DFT (PBE) run on Cd2ReC2 (space group Imm2) finished: near-Fermi-level density of states (DOS, window half-width ≈ 0.2 eV) = 0.393 states/eV per atom
DFT-LDA run on Si7C (space group P3m1), on the lattice of Ge7C finished: near-Fermi-level density of states (DOS, window half-width ≈ 0.2 eV) = 0.073 states/eV per atom
DFT (PBEsol) run on B2 AgSc finished: near-Fermi-level density of states (DOS, window half-width ≈ 0.2 eV) = 0.843 states/eV per atom, isotropically averaged Drude plasma energy = 4.976 eV, orientation-averaged ρλ product = 10.35 10⁻¹⁶ Ω m²
rSCAN run on TaSi (space group Cmmm) finished: near-Fermi-level density of states (DOS, window half-width ≈ 0.2 eV) = 0.414 states/eV per atom, average v_F = 8.330 10⁵ m/s